First-principles data

Task: estimate the ωB97M-V//ωB97X-D3(BJ) result for dissociative electron attachment to gas-phase RuF(CO)3 producing RuF(CO)2⁻ and CO (remark: not checked against measurements; unsure, as CCSD(T) disagrees).
Answer: 0 K thermochemical threshold energy -1.32 eV

Task: estimate the DFT (r2SCAN) result for aluminum replacing cadmium at the intrinsic stacking fault on the (111) plane in CdTe (#216) (charge +1).
Answer: aluminum Bader net charge at the nearest site to the fault plane 2.00 e, nearest-neighbour distance of Al at the site closest to the fault plane 2.666 Å, Q_Bader(Al), far from the fault 2.00 e and Al nearest-neighbour distance far from the fault plane 2.666 Å

Task: estimate the r2SCAN+rVV10//rev-vdW-DF2 result for Ru(cymene)(tmm) adsorbed on Ru(0001) precovered with 10.1 H per nm² (1.59 nm² cell, cymene: p-cymene, tmm: trimethylenemethane) (remark: the same calculation in rev-vdW-DF2 missed its lab check on clean surfaces; the search may have missed a lower arrangement of the layer).
Answer: adsorption energy E_ads (negative = bound) -1.67 eV and shift in adsorption energy vs. the clean surface (positive if weaker) 0.62 eV

Q: What does DFT (r2SCAN) give for substitutional F on the O site in amorphous In-Ga-O (In:Ga = 1:2) (charge -1, as a fluoride ion, with two electrons trapped near it, with F bonded to Ga at 1.85 Å, In at 2.31 Å, In at 2.37 Å) (remark: a learned potential made the glass; in a larger cell the conduction band may take its electrons)?
A: The harmonic wavenumber of the highest localised defect vibration (host immobilised) is 486 cm-1 and the Bader charge q_Bader of that F is -0.79 e.